First-principles data

r2SCAN gives Cr at an interstitial site in cubic Mo3W (space group Fm-3m, cubic) a relaxation volume Ω_rel of an interstitial chromium atom of 18.9 Å3 and a Cr-induced change in net cell magnetic moment (one atom added) of 0.00 μ_B.